Computed values

crystal; system; theory; mean atomic volume [Å³ per atom]
L21 TaRu₂Al; under 5 GPa pressure; MS2; 14.1